Relaxed structures from a DFT study of SiH2I2 adsorbed on Si-terminated C54-TiSi2(111) precovered with 8.8 Br per nm²

They can include metastable forms and reference structures, such as a clean host or a free molecule. Learned potentials proposed many of the starting structures, and made any amorphous part.

A slab (Br12H2I2Si49Ti24), relaxed in rev-vdW-DF2 with the first 30 atoms held:
89
Lattice="11.8869 0 0 -3.2621 11.4608 0 0 0 27.5" pbc="T T F"
Si 0.07 2.651 6
Si 6.014 2.651 6
Si 2.945 6.471 6
Si 8.889 6.471 6
Si -0.123 10.292 6
Si 5.82 10.292 6
Si 3.042 1.896 6.934
Si 8.986 1.896 6.934
Si -0.026 5.716 6.934
Si 5.917 5.716 6.934
Si 2.849 9.536 6.934
Si 8.792 9.536 6.934
Ti 5.072 0.384 7.256
Ti 11.016 0.384 7.256
Ti 2.004 4.204 7.256
Ti 7.947 4.204 7.256
Ti -1.065 8.024 7.256
Ti 4.879 8.024 7.256
Ti -0.968 3.448 8.19
Ti 4.975 3.448 8.19
Ti 1.907 7.269 8.19
Ti 7.85 7.269 8.19
Ti -1.162 11.089 8.19
Ti 4.782 11.089 8.19
Si 1.062 1.936 8.512
Si 7.005 1.936 8.512
Si 3.937 5.757 8.512
Si 9.88 5.757 8.512
Si 0.868 9.577 8.512
Si 6.812 9.577 8.512
Si 9.933 1.213 9.421
Si 0.941 4.997 9.406
Si 6.9 5.008 9.426
Si -2.137 8.84 9.43
Si 3.831 8.848 9.433
Si 3.961 1.212 9.467
Si -0.206 7.266 9.637
Si 2.938 3.473 9.71
Si 8.83 3.451 9.713
Si 5.808 7.243 9.706
Si 2.689 11.139 9.653
Si 8.66 11.098 9.693
Si 0.025 2.655 10.546
Si -0.253 10.357 10.592
Si 5.91 2.683 10.737
Si 2.881 6.581 10.669
Si 5.821 10.393 10.72
Ti 4.869 5.015 10.946
Si 8.808 6.412 10.871
Ti 7.95 1.181 11.02
Ti -1.03 4.907 10.996
Ti 7.714 8.729 10.98
Ti 1.749 8.842 11.005
Ti 2.03 1.192 11.296
Si 3.694 10.269 11.814
Ti 4.909 0.358 11.882
Ti 10.96 0.395 11.941
Ti 1.909 4.216 11.898
Si 0.79 6.535 11.896
Ti -1.172 8.014 11.878
Ti 4.818 8.04 11.932
Ti 7.782 4.082 12.043
Si -2.268 10.227 12.015
Si 9.946 2.686 12.178
Si 4.036 2.86 12.266
Si 6.815 6.426 12.303
Si 3.778 6.069 13.017
Si 0.336 2.539 13.067
Si 0.473 9.508 13.17
Si 7.197 9.16 13.379
Br 7.042 0.475 13.566
Br 3.073 0.397 13.772
Si 5.74 3.412 13.848
Br 1.658 5.618 14.195
Br 8.974 3.657 14.345
Br -1.693 7.08 14.325
Si 7.857 7.162 14.429
Br 5.018 8.771 14.448
Br 7.417 11.235 14.492
Br 4.78 5.288 15.133
Br 1.339 9.145 15.268
Br 0.544 2.513 15.398
Br 5.837 2.305 15.924
Br 7.625 6.755 16.637
H 9.252 1.464 16.733
I 4.141 10.538 17.928
Si 9.204 0.745 18.032
I 8.116 11.13 18.416
H 8.926 1.659 19.169

A slab (Br12H2I2Si49Ti24), relaxed in rev-vdW-DF2 with the first 30 atoms held:
89
Lattice="11.8869 0 0 -3.2621 11.4608 0 0 0 27.5" pbc="T T F"
Si 0.07 2.651 6
Si 6.014 2.651 6
Si 2.945 6.471 6
Si 8.889 6.471 6
Si -0.123 10.292 6
Si 5.82 10.292 6
Si 3.042 1.896 6.934
Si 8.986 1.896 6.934
Si -0.026 5.716 6.934
Si 5.917 5.716 6.934
Si 2.849 9.536 6.934
Si 8.792 9.536 6.934
Ti 5.072 0.384 7.256
Ti 11.016 0.384 7.256
Ti 2.004 4.204 7.256
Ti 7.947 4.204 7.256
Ti -1.065 8.024 7.256
Ti 4.879 8.024 7.256
Ti -0.968 3.448 8.19
Ti 4.975 3.448 8.19
Ti 1.907 7.269 8.19
Ti 7.85 7.269 8.19
Ti -1.162 11.089 8.19
Ti 4.782 11.089 8.19
Si 1.062 1.936 8.512
Si 7.005 1.936 8.512
Si 3.937 5.757 8.512
Si 9.88 5.757 8.512
Si 0.868 9.577 8.512
Si 6.812 9.577 8.512
Si 3.977 1.236 9.438
Si 9.929 1.216 9.425
Si 0.931 5.038 9.404
Si 6.851 5.012 9.421
Si -2.138 8.803 9.423
Si 3.817 8.893 9.426
Si 2.906 3.489 9.72
Si 8.851 3.473 9.71
Si -0.21 7.287 9.673
Si 5.796 7.277 9.712
Si 8.645 11.093 9.659
Si 2.711 11.161 9.711
Si 2.983 6.666 10.459
Si -0.014 2.691 10.563
Si 5.949 2.696 10.646
Si 8.786 6.414 10.745
Si 5.815 10.37 10.701
Si -0.111 10.396 10.785
Ti -1.004 4.964 11.039
Ti 7.749 8.731 10.969
Ti 1.966 1.171 11.063
Ti 7.973 1.167 11.063
Ti 4.851 5.005 11.059
Ti 1.813 8.847 11.149
Ti 10.959 0.333 11.925
Si 1.017 6.58 11.885
Si 3.764 10.245 11.927
Si -2.22 10.28 11.884
Ti 5.06 0.509 11.984
Ti 1.771 4.143 12.01
Ti 7.873 4.125 11.97
Ti -1.274 7.841 11.988
Ti 4.758 7.939 11.981
Si 3.897 2.751 12.079
Si 9.987 2.656 12.22
Si 6.758 6.391 12.164
Si 3.193 6.163 12.907
Si 0.457 2.213 13.102
Si 5.829 3.332 13.234
Si 7.004 9.009 13.323
Si 8.536 7.144 13.514
Br 7.306 0.417 13.647
Br -0.57 5.764 13.628
Si 1.113 9.415 13.552
Br 8.968 3.471 14.322
Br -1.265 9.224 14.295
Br 4.082 0.204 14.43
Br 7.284 11.05 14.455
Br 2.562 4.664 14.627
Br 5.185 8.284 14.594
Br 0.698 1.974 15.404
Br 5.667 3.409 15.526
Br 1.88 8.454 15.47
Br 8.51 6.792 15.812
H 2.41 3.503 17.67
I -0.097 5.573 17.669
I 3.893 6.344 18.126
Si 2.069 4.723 18.448
H 1.968 4.448 19.904

A slab (Br12H2I2Si49Ti24), relaxed in rev-vdW-DF2 with the first 30 atoms held:
89
Lattice="11.8869 0 0 -3.2621 11.4608 0 0 0 27.5" pbc="T T F"
Si 0.07 2.651 6
Si 6.014 2.651 6
Si 2.945 6.471 6
Si 8.889 6.471 6
Si -0.123 10.292 6
Si 5.82 10.292 6
Si 3.042 1.896 6.934
Si 8.986 1.896 6.934
Si -0.026 5.716 6.934
Si 5.917 5.716 6.934
Si 2.849 9.536 6.934
Si 8.792 9.536 6.934
Ti 5.072 0.384 7.256
Ti 11.016 0.384 7.256
Ti 2.004 4.204 7.256
Ti 7.947 4.204 7.256
Ti -1.065 8.024 7.256
Ti 4.879 8.024 7.256
Ti -0.968 3.448 8.19
Ti 4.975 3.448 8.19
Ti 1.907 7.269 8.19
Ti 7.85 7.269 8.19
Ti -1.162 11.089 8.19
Ti 4.782 11.089 8.19
Si 1.062 1.936 8.512
Si 7.005 1.936 8.512
Si 3.937 5.757 8.512
Si 9.88 5.757 8.512
Si 0.868 9.577 8.512
Si 6.812 9.577 8.512
Si 3.998 1.234 9.443
Si 0.893 5.036 9.444
Si 6.834 5.019 9.428
Si -2.113 8.842 9.427
Si 3.807 8.841 9.424
Si 9.951 1.208 9.454
Si 2.905 3.472 9.689
Si 8.823 3.459 9.717
Si -0.143 7.307 9.703
Si 5.789 7.287 9.701
Si 2.709 11.116 9.695
Si 8.666 11.087 9.686
Si 2.842 6.524 10.542
Si -0.065 2.691 10.59
Si 5.919 2.694 10.633
Si 8.819 6.433 10.556
Si 5.872 10.334 10.782
Si -0.098 10.396 10.766
Ti 7.925 1.112 11.028
Ti 1.968 1.207 11.056
Ti 4.838 5.004 11.102
Ti 7.817 8.695 11.068
Ti 1.835 8.815 11.108
Ti -1.026 5.012 11.242
Ti 11.006 0.404 11.931
Ti 5.046 0.501 11.944
Ti 1.811 4.206 11.872
Ti -1.205 7.931 11.943
Si 3.765 10.195 11.888
Si -2.183 10.325 11.927
Ti 7.824 4.129 11.997
Ti 4.751 7.863 11.98
Si 3.85 2.741 12.094
Si 6.813 6.415 12.051
Si 0.983 6.626 12.085
Si 9.792 2.574 12.165
Si 3.167 6.151 13.1
Si 8.953 6.381 13.137
Si 0.661 1.993 13.245
Si 5.801 3.188 13.241
Si 7.136 9.072 13.35
Br 7.186 0.327 13.643
Si 1.264 9.319 13.582
Br -0.053 4.329 13.692
Br 3.719 0.054 14.173
Br 8.833 3.2 14.359
Br -0.776 8.392 14.479
Br 7.231 11.117 14.483
Br 5.406 8.11 14.553
Br 3.019 5.553 15.311
Br 1.189 1.817 15.48
Br 5.523 3.084 15.509
Br 8.596 6.51 15.466
Br 2.387 9.113 15.564
H 7.875 0.848 16.423
Si 7.86 0.532 17.874
I 5.737 9.833 18.181
I 5.537 0.459 18.642
H 8.593 1.552 18.667

A slab (Br12H2I2Si49Ti24), relaxed in rev-vdW-DF2 with the first 30 atoms held:
89
Lattice="11.8869 0 0 -3.2621 11.4608 0 0 0 27.5" pbc="T T F"
Si 0.07 2.651 6
Si 6.014 2.651 6
Si 2.945 6.471 6
Si 8.889 6.471 6
Si -0.123 10.292 6
Si 5.82 10.292 6
Si 3.042 1.896 6.934
Si 8.986 1.896 6.934
Si -0.026 5.716 6.934
Si 5.917 5.716 6.934
Si 2.848 9.536 6.934
Si 8.792 9.536 6.934
Ti 5.072 0.384 7.256
Ti 11.016 0.384 7.256
Ti 2.004 4.204 7.256
Ti 7.947 4.204 7.256
Ti -1.065 8.024 7.256
Ti 4.878 8.024 7.256
Ti -0.968 3.448 8.19
Ti 4.975 3.448 8.19
Ti 1.907 7.269 8.19
Ti 7.85 7.269 8.19
Ti -1.162 11.089 8.19
Ti 4.782 11.089 8.19
Si 1.062 1.936 8.512
Si 7.005 1.936 8.512
Si 3.937 5.757 8.512
Si 9.88 5.757 8.512
Si 0.868 9.577 8.512
Si 6.812 9.577 8.512
Si 3.978 1.235 9.439
Si 9.932 1.217 9.422
Si 0.931 5.037 9.404
Si 6.85 5.011 9.422
Si -2.138 8.803 9.423
Si 3.815 8.892 9.425
Si 2.908 3.489 9.722
Si 8.851 3.473 9.709
Si -0.211 7.288 9.672
Si 5.796 7.278 9.715
Si 8.646 11.092 9.655
Si 2.711 11.161 9.712
Si 2.983 6.665 10.461
Si -0.012 2.694 10.562
Si 5.947 2.696 10.648
Si 8.784 6.413 10.746
Si 5.817 10.37 10.698
Si -0.109 10.396 10.79
Ti -1.006 4.965 11.041
Ti 7.749 8.73 10.969
Ti 1.966 1.172 11.06
Ti 7.975 1.167 11.053
Ti 4.85 5.005 11.063
Ti 1.814 8.846 11.155
Ti 10.961 0.339 11.915
Si 1.013 6.576 11.882
Si 3.767 10.244 11.922
Si -2.22 10.283 11.883
Ti 5.063 0.511 11.983
Ti 1.77 4.144 12.013
Ti 7.872 4.12 11.97
Ti -1.275 7.845 11.988
Ti 4.757 7.935 11.987
Si 3.893 2.748 12.086
Si 9.991 2.659 12.218
Si 6.76 6.388 12.171
Si 3.19 6.159 12.914
Si 0.462 2.211 13.1
Si 5.824 3.342 13.237
Si 6.99 9.004 13.322
Si 8.534 7.152 13.52
Br 7.316 0.433 13.618
Br -0.582 5.771 13.629
Si 1.112 9.398 13.56
Br 8.964 3.456 14.327
Br -1.283 9.255 14.284
Br 7.269 11.064 14.422
Br 4.124 0.178 14.454
Br 2.552 4.679 14.649
Br 5.174 8.294 14.602
Br 0.729 1.949 15.397
Br 5.664 3.409 15.527
Br 1.829 8.393 15.489
Br 8.537 6.792 15.807
H 9.837 1.6 17.03
I 3.961 11.201 17.507
Si 9.426 0.653 18.1
I 7.85 10.335 18.25
H 9.318 1.314 19.425

A slab (Br12Si48Ti24), relaxed in rev-vdW-DF2 with the first 30 atoms held:
84
Lattice="11.8869 0 0 -3.2621 11.4608 0 0 0 27.5" pbc="T T F"
Si 0.07 2.651 6
Si 6.014 2.651 6
Si 2.945 6.471 6
Si 8.889 6.471 6
Si -0.123 10.292 6
Si 5.82 10.292 6
Si 3.042 1.896 6.934
Si 8.986 1.896 6.934
Si -0.026 5.716 6.934
Si 5.917 5.716 6.934
Si 2.849 9.536 6.934
Si 8.792 9.536 6.934
Ti 5.072 0.384 7.256
Ti 11.016 0.384 7.256
Ti 2.004 4.204 7.256
Ti 7.947 4.204 7.256
Ti -1.065 8.024 7.256
Ti 4.879 8.024 7.256
Ti -0.968 3.448 8.19
Ti 4.975 3.448 8.19
Ti 1.907 7.269 8.19
Ti 7.85 7.269 8.19
Ti -1.162 11.089 8.19
Ti 4.782 11.089 8.19
Si 1.062 1.936 8.512
Si 7.005 1.936 8.512
Si 3.937 5.757 8.512
Si 9.88 5.757 8.512
Si 0.868 9.577 8.512
Si 6.812 9.577 8.512
Si 3.999 1.233 9.443
Si 0.894 5.036 9.444
Si 6.833 5.019 9.428
Si -2.114 8.842 9.427
Si 3.809 8.842 9.427
Si 9.951 1.208 9.454
Si 2.906 3.472 9.689
Si 8.823 3.459 9.717
Si -0.144 7.307 9.701
Si 5.789 7.287 9.702
Si 2.71 11.115 9.696
Si 8.665 11.087 9.686
Si 2.845 6.527 10.541
Si -0.065 2.691 10.59
Si 5.919 2.693 10.633
Si 8.817 6.431 10.555
Si 5.87 10.334 10.784
Si -0.099 10.394 10.764
Ti 7.925 1.112 11.029
Ti 1.968 1.207 11.056
Ti 4.838 5.004 11.102
Ti 7.816 8.695 11.068
Ti 1.837 8.816 11.11
Ti -1.027 5.012 11.24
Ti 11.006 0.404 11.93
Ti 5.045 0.5 11.944
Ti 1.812 4.207 11.872
Ti -1.208 7.929 11.94
Si 3.767 10.198 11.898
Si -2.184 10.325 11.926
Ti 7.822 4.126 11.998
Ti 4.754 7.866 11.983
Si 3.851 2.742 12.095
Si 6.813 6.414 12.053
Si 0.982 6.626 12.08
Si 9.793 2.574 12.167
Si 3.167 6.155 13.099
Si 8.955 6.373 13.136
Si 0.659 1.997 13.243
Si 5.8 3.179 13.248
Si 7.134 9.072 13.347
Si 1.261 9.317 13.581
Br 7.182 0.326 13.656
Br -0.055 4.334 13.689
Br 3.704 0.048 14.163
Br 8.835 3.193 14.353
Br -0.775 8.381 14.476
Br 7.232 11.112 14.488
Br 5.42 8.101 14.57
Br 3.022 5.545 15.306
Br 1.192 1.824 15.474
Br 5.533 3.069 15.516
Br 8.611 6.495 15.462
Br 2.38 9.116 15.567
